{"formula": "As4S4", "sg": "C2/c", "xc": "r2SCAN+rVV10", "density ρ [g/cm³]": 3.54, "E_compound − E_competing phases [meV per atom]": -8, "cohesion energy [eV per atom]": 3.23, "lab value": "As4S4 (P21/c): density = 3.5 g/cm³"}
{"formula": "rhombohedral NaLuO2 (sodium lutetium oxide)", "sg": "#166", "xc": "r²SCAN", "density ρ [g/cm³]": 7.31, "E_compound − E_competing phases [meV per atom]": -141, "cohesion energy [eV per atom]": 5.83}
{"formula": "clinopyroxene calcium magnesium metasilicate", "xc": "r²SCAN", "density ρ [g/cm³]": 3.28, "E_compound − E_competing phases [meV per atom]": -16, "cohesion energy [eV per atom]": 6.20, "lab value": "density = 3.27 g/cm³ (diopside, mean value for mineral)"}
{"formula": "monazite lanthanum phosphate", "xc": "r²SCAN", "density ρ [g/cm³]": 5.03, "E_compound − E_competing phases [meV per atom]": -179, "cohesion energy [eV per atom]": 6.41, "lab value": "density = 5.08 g/cm³ (monazite, calculated from cell)"}
{"formula": "monoclinic MgAg2SiSe4", "sg": "#7", "xc": "r2SCAN+rVV10", "density ρ [g/cm³]": 4.90, "E_compound − E_competing phases [meV per atom]": 30, "cohesion energy [eV per atom]": 3.57}
{"formula": "cubic Tb2PdAg intermetallic", "sg": "#225", "xc": "r²SCAN", "density ρ [g/cm³]": 9.81, "E_compound − E_competing phases [meV per atom]": 36, "DOS at E_F [per eV per atom]": 0.69}
{"formula": "fluorite-type lead fluoride", "xc": "r2SCAN+rVV10", "density ρ [g/cm³]": 7.94, "E_compound − E_competing phases [meV per atom]": 13, "cohesion energy [eV per atom]": 4.18, "lab value": "density = 7.79 g/cm³ (fluorite, 300 K, X-ray density); PbF2 (phase not stated): cohesive energy = 244.2 kcal/mol (experimental atomization energy per formula unit)"}
{"formula": "monoclinic Y5HfN6 (yttrium hafnium nitride)", "sg": "#12", "xc": "r2SCAN+rVV10", "density ρ [g/cm³]": 7.04, "E_compound − E_competing phases [meV per atom]": -14, "cohesion energy [eV per atom]": 6.82, "DOS at E_F [per eV per atom]": 0.12}
{"formula": "orthorhombic La2NiRh2 intermetallic", "sg": "#64", "xc": "r²SCAN", "density ρ [g/cm³]": 8.73, "E_compound − E_competing phases [meV per atom]": 53, "cohesion energy [eV per atom]": 5.29, "DOS at E_F [per eV per atom]": 0.45}
{"formula": "cubic barium polonide (BaPo)", "sg": "#225", "xc": "r2SCAN+rVV10", "density ρ [g/cm³]": 6.30, "E_compound − E_competing phases [meV per atom]": -278, "cohesion energy [eV per atom]": 4.20, "lab value": "density = 6.3 g/cm³ (halite type)"}
{"formula": "perovskite samarium scandate", "xc": "r²SCAN", "density ρ [g/cm³]": 6.37, "E_compound − E_competing phases [meV per atom]": -24}
{"formula": "LuAg4", "sg": "I4/m", "xc": "r²SCAN", "density ρ [g/cm³]": 10.80, "E_compound − E_competing phases [meV per atom]": -14, "cohesion energy [eV per atom]": 3.35, "DOS at E_F [per eV per atom]": 0.32}